{"formula": "(NO2)8Au(AsF6)7F6", "sg": "P-1", "xc": "r2SCAN+rVV10", "net magnetic moment [μB/atom]": 0.00}
{"formula": "K₃BiTe₃", "sg": "P2₁3", "xc": "DFT-r2SCAN", "bulk modulus [GPa]": 12}
{"formula": "Lu2TiO5", "sg": "Cmcm", "case": "interstitial Li", "xc": "r2SCAN, against HSE06's band edges", "defect's donor level, below the conduction-band bottom [eV]": 0.94, "defect's deepest level, from the nearer band edge [eV]": 0.94}
{"formula": "Ta₅B₆", "sg": "Cmmm", "case": "dilute S impurity", "xc": "DFT-r2SCAN", "heat of solution of S [eV]": 2.80, "heat of solution of S at saturation [eV]": 4.14, "change of volume by one atom of S [Å³]": 1.7}
{"formula": "MoPt15B16", "sg": "Cm", "case": "dilute Mo solute", "xc": "DFT-r2SCAN", "heat of solution of the dopant [eV]": 0.22, "heat of solution of the dopant at saturation [eV]": 1.57, "change of volume by one atom of the dopant [Å³]": -0.9, "binding energy of the dopant with a vacancy [eV]": 0.26}
{"formula": "Na₂Mg₃SnS₆", "sg": "C2/m", "xc": "DFT-HSE06", "formation energy [eV/atom]": -1.24}
{"formula": "GdMnAl₄", "sg": "Cmcm", "case": "(112)-oriented surface", "xc": "DFT-r2SCAN", "work function [eV]": 4.11}
{"formula": "orthorhombic scandium molybdate", "xc": "an optimally tuned hybrid (PBE-based, with a spin-orbit correction)", "theoretical excess of the least direct gap over the band gap, by the optimally tuned hybrid [eV]": 0.08}
{"formula": "orthorhombic copper germanate", "xc": "r2SCAN+rVV10", "formation energy [eV/atom]": -1.40}
{"formula": "CdSnSbAs", "sg": "Cc", "xc": "r2SCAN+rVV10", "density [g/cm³]": 5.72, "energy above competing phases [meV/atom]": 10, "cohesive energy [eV/atom]": 2.75}
{"formula": "wurtzite zinc oxide", "sg": "P6₃mc", "case": "Au_Zn", "xc": "r2SCAN, against HSE06's band edges", "defect's donor level, below the conduction-band bottom [eV]": 1.70, "defect's acceptor level, above the valence-band top [eV]": 1.64, "defect's deepest level, from the nearer band edge [eV]": 0.88, "peak of the defect's emission [eV]": 1.18, "defect's classical barrier to capture [eV]": 0.75}
{"formula": "CaAl₅", "sg": "Cmcm", "xc": "DFT-r2SCAN", "formation energy [eV/atom]": -0.14}